Compound & Space group & Theory & Result \\
\hline
Li2UV2Se6 & C2/m & r²SCAN & nearest neighbours (V–Se) 2.58 Å; nearest neighbours (Li–Se) 2.72 Å; nearest neighbours (U–Se) 2.75 Å \\
AgCsRbSb & No. 40 & r²SCAN+rVV10 & nearest neighbours (Ag–Sb) 2.69 Å; nearest neighbours (Cs–Rb) 3.79 Å \\
C24H16Cl4Cu2FeN8 & P-1 & r²SCAN+rVV10 & nearest neighbours (C–H) 1.08 Å; nearest neighbours (C–N) 1.17 Å; nearest neighbours (C–C) 1.38 Å; nearest neighbours (C–Cl) 1.73 Å; nearest neighbours (Cu–C) 1.87 Å; nearest neighbours (Fe–N) 1.89 Å \\
C$_{5}$H$_{6}$O$_{3}$ & No. 14 & r²SCAN+rVV10 & nearest neighbours (H–O) 1.01 Å; nearest neighbours (C–H) 1.09 Å; nearest neighbours (C–O) 1.21 Å \\